Simulation summary

At the RPBE level, Si substituting for Ni at the coincidence interface of NiAl(110) with bcc Ta(110) (0.70 nm² of interface per solute atom, supercell with 2:3 surface cells, rotation angle 0°, in-plane strains in Ta of 0.1% and 0.1%) (remark: the same calculation in r2SCAN missed its lab check; an idealized interface, with no sites tried inside the Ta; a lower, rearranged form isn't counted; the conductor would break within itself first) shows a Δ(2γ_int) per solute atom in the Rice-Wang model, solute on the Ta fracture surface (negative = embrittling) of -0.37 eV.
According to LAK on r2SCAN geometries, a Ga atom (bonded to 4 O; 3.48 Å from the defect) at interstitial H (charge +1; as a hydroxyl; nearest metals Zn at 2.3 Å, Zn at 2.5 Å, Ga at 2.5 Å, In at 2.9 Å and Ga at 3.0 Å) in amorphous In-Ga-Zn oxide (In:Ga:Zn = 1:1:2) (remark: such values missed their lab check; a learned potential made the glass) has a NQCC C_Q for Ga-71 of 15.7 MHz.
At the PBE0-D3(BJ) on r2SCAN+rVV10 geometries level, the reaction Zr-O + HF → Zr-F + H-O of one molecule with one Zr-O bond in amorphous-phase Zr2Al2O7 (a single bond of length 2.03 Å selected for low TS energy, target Zr bound to 7 O, departing O bound to 1 Al plus 2 Zr at 104° and 129° from the bond) (remark: a learned potential made the glass) shows a calculated zone-center band gap of the bare supercell before adding the molecule of 5.81 eV.
At the detailed balance with unit sticking on r2SCAN+rVV10//rev-vdW-DF2 level, CH3Cl adsorbed on Ni/Si-terminated NiSi(010) (axes b < a < c) (remark: the same calculation in rev-vdW-DF2 missed its lab check on binding energies) shows a log10 of the desorption rate constant in s⁻¹ at 200 °C of 10.6, a log10 of the desorption rate constant in s⁻¹ at 300 °C of 11.3 and a log10 of the desorption rate constant in s⁻¹ at 400 °C of 11.7.
At the PBEsol + a Boltzmann-Landauer line model level, a polycrystalline fcc Ir interconnect line with a 1 nm nonconducting liner (trench twice as deep as wide, 295 K, diffuse walls, no grain boundaries) (remark: not checked against measurements; some of the line model's inputs missed their lab checks) shows a line resistance per unit length at 12 nm trench width of 293 Ω/μm.
According to r2SCAN+rVV10, HfO2:Sn (Pca2₁, Sn on 12.5% of cation sites) (no applied stress, Hf28Sn4O64 quasirandom supercell (one configuration), homogeneous reversal via polar-spacer layer interchange) has a volume per cation at the transition state of 34.98 Å3 and a calculated E_gap (at the transition state) of 4.81 eV.
At the LAK + Boltzmann transport with a constant mean free path level, Sn4Rh (I41/acd, no. 142) (at the r2SCAN equilibrium geometry) (remark: the same calculation in r2SCAN missed its lab check; a component's sign depends on the scattering that is assumed) shows a low-field ordinary Hall constant at 295 K for a field applied along the a direction (positive if hole-like) of 2.94 ×10⁻¹⁰ m³/C, a 295 K low-field ordinary Hall coefficient (B along c, electrons negative, holes positive) of -2.79 ×10⁻¹⁰ m³/C and an ordinary R_H at 295 K (low-field limit, directional average, negative if electron-like) of 1.03 ×10⁻¹⁰ m³/C.
According to DFT (r2SCAN), polar orthorhombic (Pca21) Hf0.5Zr0.5O2 with Pb on 3.12% of the cation sites and compensating vacancies on 1.56% of the O sites (no applied stress, Zr16Hf15PbO63 quasirandom supercell (one configuration), homogeneous reversal via polar-spacer layer interchange) (remark: not checked against measurements; another path to the same state is lower) has a barrier height for polarization switching of 73.6 meV per formula unit.
At the PBEsol on r2SCAN geometries level, Mo substituting for Ti in amorphous TiN (sample mean, one value per site) (remark: not checked against measurements; a learned potential made the glass; the electronic state varies in some hops; sites were chosen for an easy hop of the host's atom) shows an E_m (hop into adjacent Ti vacancy) of 1.97 eV and an excess activation energy of vacancy-mediated hopping over Ti's own (hop barrier difference less vacancy binding) of 0.50 eV.
According to DFT (r2SCAN), an O vacancy (charge +1; the missing O was bonded to 1 In and 2 Ga; nearest metals Ga at 1.5 Å, Ga at 2.5 Å, In at 2.6 Å, In at 3.4 Å and Ga at 3.6 Å) in amorphous ternary oxide containing indium and gallium in a mole ratio of 1 to 5 (remark: not checked against measurements; a learned potential made the glass; this form is never the stable one in HSE06) has a second-moment width √M_2 of the full In, Ga and H ESR hyperfine envelope of 132.8 mT, a root-mean-square width of the entire electron spin resonance spectrum arising from indium, gallium and hydrogen hyperfine interactions (neglecting the nucleus that broadens it most) of 20.1 mT and a normalized participation ratio of the spin density (~180-atom cell) of 0.023.
At the RPBE//r2SCAN+rVV10 level, the reaction 1/2 H2(g) → H(surface) on H-adsorbed Al(100) (θ = 3.1 H/nm², initially adsorbate-free surface) (cell area 1.27 nm²) (remark: r2SCAN+rVV10 missed its lab check) shows a mean energy of reaction for building up this coverage from zero of 0.16 eV and a mean energy change of the reaction on going from 0.8 nm⁻² to this coverage of 0.14 eV.
At the DFT (r2SCAN) level, S-decorated O vacancy near the interface of amorphous Al2O3 on amorphous InGaZnO4 (0.7 Å deep in a-InGaZnO4, measured from interface 2) (remark: one site in one model; one charge is only metastable; the glass itself may hold the carrier; includes a wider rearrangement of the stack; an unsure charge correction; the same calculation in HSE06 missed its lab check) shows a +4/+3 CTL referenced to the VBM of amorphous InGaZnO4 of 2.32 eV.